| compound | case | theory | remark | result |
|---|---|---|---|---|
| rupture of the Hf–N bond of HfF₃-NHHf(OH)₃ (a molecular model of the oxidised surface of hafnium nitride) by the HF₂⁻ anion in water | pathway with the entering group first bound to the metal, at 1 M etchant with 3 more explicit waters | ωB97M-V/C-PCM//B3LYP-D4 | this method missed its lab check; the change with temperature is unreliable; the metal has fewer neighbors than in many solids, so may react far more easily than its film; the metal may hold too few waters; ωB97M-V's barriers on metals are below measured ones; forms with a further bridge, which can be much lower, were left out | log10 of the Eyring rate per bond in s⁻¹ (80 °C, 1 mol/L of etchant) 2.6 |
| aqueous cleavage of the Zn-O bond of Zn(OH)(H2O)2-OIn(OH)2(H2O) (a cluster model of an oxide of In, Ga, Zn or Sn, such as IGZO or ITO) by water | 3 extra explicit H2O, pure water, hydrolysis reaction | ωB97M-V/SMD//B3LYP-D4 | this method missed its lab check; the change with temperature is unreliable; the metal has fewer neighbors than in many solids, so may react far more easily than its film; the metal may hold too few waters; ωB97M-V's barriers on metals are below measured ones; forms with a further bridge, which can be much lower, were left out | log10 of the Eyring rate per bond in s⁻¹ (80 °C, in pure water) 7.1; Gibbs energy barrier at 160 °C (largest rise from the reactants or any minimum reached first) 43.3 kJ/mol; log10 of the Eyring rate per bond in s⁻¹ (160 °C, in pure water) 7.7 |
| Ge–Ge bond-breaking reaction between water and GeH(GeH₃)(OH)-GeH₃ (a cluster representing germanium) under aqueous conditions with NH₃ as the assisting species | associative pathway, 3 additional explicit waters, etchant concentration 1 mol/L | PBE0-D3(BJ)/SMD//B3LYP-D4 | this method missed its lab check; the change with temperature is unreliable; ωB97M-V's barriers for Ge and SiGe are far above those from measured etch rates | log10 of the Eyring rate per bond in s⁻¹ (80 °C, 1 mol/L of etchant) -4.6 |
| oxidation of the Si–H bond in the SiGe cluster model SiH₂(GeH₃)–H by H₂SO₅ in aqueous solution | 3 extra explicit H2O, preassociated etchant at 1 mol/L, concerted oxidation | LC-ωPBE-D3(BJ)/SMD//B3LYP-D4 | this method missed its lab check; the change with temperature is unreliable; B3LYP-D4 and ωB97M-V disagree, so the saddle may be misplaced | log10 of the Eyring rate per bond in s⁻¹ (80 °C, 1 mol/L of preassociated etchant) -12.1; log10 of the Eyring rate per bond in s⁻¹ (130 °C, 1 mol/L of preassociated etchant) -9.9 |